{"compound": "Y/Al co-doped CaTiO₃ perovskite (3 Y replacing Ca and 3 Al replacing Ti per 8 f.u.)", "system": "one quasi-random cell, stress-free", "method": "r2SCAN+rVV10", "remark": "not checked against measurements; the perovskite cell's tilts and polarity may come from its cation order", "ΔEf w.r.t. 0.625 CaTiO₃ + 0.375 YAlO₃ (both perovskite) [meV per formula unit]": 52.9}